First-principles data

Task: estimate the MACE-MPA-0 (machine-learned potential) result for ordered Hf0.75Ti0.25P in P3m1 (pressurized to 5 GPa).
Answer: lowest optical phonon frequency at Γ (imaginary shown as negative) 81.10 cm^-1

Task: estimate the HSE06 result for In2N3Sc in P-3m1 (-1.5% (0001) biaxial strain).
Answer: computed energy band gap 2.3 eV